According to DFT-r2SCAN, a Ga atom (bonded to 4 O; 2.64 Å from the defect) at interstitial H (charge +1; as a hydroxyl; nearest metals Ga at 2.5 Å, Ga at 2.6 Å, In at 2.6 Å, Ga at 2.9 Å and Zn at 3.1 Å) in glassy InGaZnO4 (remark: such values missed their lab check; a learned potential made the glass) has a quadrupole coupling C_Q of ⁷¹Ga of 19.0 MHz and a field-gradient asymmetry η of 0.67.